Simulation summary

As measured, SiC (hexagonal, P63mc) has a mean surface energy of 3 J/m². Calculations on a (01-12) slab of SiC (silicon carbide) (R-3m) with DFT (r2SCAN) yield a surface energy of 3.12 J/m2.

With DFT (r2SCAN), we obtain for GaInSb2(110) (Pna21) a surface energy of 0.43 J/m2.

Calculations on NiAs-type PtSn(11-20) (P63/mmc) with DFT (r2SCAN) yield a surface energy of 1.16 J/m2.

Calculations on the (012) surface of NiTeSe (Pmn21) with r2SCAN+D4 yield a surface energy of 0.47 J/m2.

Calculations on Co9Ga8Sb2(122) (P-1) with DFT (r2SCAN) yield a surface energy of 1.21 J/m2.

With DFT (r2SCAN), we obtain for Fe3NiZr2(021) (Pmma) a surface energy of 2.34 J/m2.

With DFT (r2SCAN), we obtain for Ge2Ir3Li(210) (Pnma) a surface energy of 1.48 J/m2.

Calculations on BeHgTe6Zn4(010) (Cm) with r2SCAN+rVV10 yield a surface energy of 0.38 J/m2.

With DFT (r2SCAN), we obtain for the (010) surface of TaSn2 (Fddd) a surface energy of 1.22 J/m2.

With r2SCAN+rVV10, we obtain for MgSr4Te5(10-17) (R-3m) a surface energy of 0.48 J/m2.

With DFT (r2SCAN), we obtain for In4Pt2Zr5(101) (Pnnm) a surface energy of 1.65 J/m2.

With DFT (r2SCAN), we obtain for AlAs5In4(30-1) (C2) a surface energy of 0.62 J/m2.

Calculations on O40Pb7PdTi16(010) (Amm2) with DFT (r2SCAN) yield a surface energy of 0.78 J/m2.

Calculations on BaCuGa(105) (I41md) with DFT (r2SCAN) yield a surface energy of 0.61 J/m2.

With DFT (r2SCAN), we obtain for the (11-2) surface of SrNdAlGeO6 (C2/c) a surface energy of 1.51 J/m2.

With DFT (r2SCAN), we obtain for AuMg2Y(130) (Cmcm) a surface energy of 1.03 J/m2.

With DFT (r2SCAN), we obtain for La23O48Tc(10-1) (Pm) (remark: perhaps lowered by a distortion) a surface energy of 0.52 J/m2.

With DFT (r2SCAN), we obtain for Al2F7(10-14) (R3m) (remark: may be polar) a surface energy of 0.97 J/m2.

With DFT (r2SCAN), we obtain for Rb3S12Sc8(0001) (P-3m1) a surface energy of 0.38 J/m2.

Calculations on Ga2O9V4(01-11) (P-3c1) with DFT (r2SCAN) yield a surface energy of 1.50 J/m2.

Calculations on C4MoTaTi2(001) (I-4m2) with DFT (r2SCAN) yield a surface energy of 1.58 J/m2.

Calculations on Ni2SiZr(0001) (P63/mmc) with DFT (r2SCAN) yield a surface energy of 2.19 J/m2.

Calculations on a (221) slab of GaN (gallium nitride) (Pm-3n) with DFT (r2SCAN) yield a surface energy of 1.33 J/m2.

Calculations on the (001) surface of CsCaAs (P4/nmm) with DFT (r2SCAN) yield a surface energy of 0.15 J/m2.

Calculations on the (111) surface of CrNbO4 (Pbcn) with DFT (r2SCAN) yield a surface energy of 1.29 J/m2.

Calculations on the (010) surface of Ca3AsN (Pnma) with DFT (r2SCAN) (remark: may be polar) yield a surface energy of 1.11 J/m2.

Calculations on Cs2S4SnZn(012) (Fddd) with r2SCAN+rVV10 yield a surface energy of 0.24 J/m2.

Calculations on BeHgTe2(110) (I-42d) with r2SCAN+rVV10 yield a surface energy of 0.35 J/m2.

With r2SCAN+rVV10, we obtain for O6TiTl8(21-31) (R-3) a surface energy of 0.36 J/m2.

Calculations on Ge8HfSe24Si3(010) (P1) with r2SCAN+rVV10 yield a surface energy of 0.55 J/m2.

With DFT (r2SCAN), we obtain for Dy3Ge13Rh4(211) (Pm-3n) a surface energy of 1.03 J/m2.

With r2SCAN+rVV10, we obtain for the (0001) surface of TlZr2AsSe2 (R3m) a surface energy of 0.37 J/m2.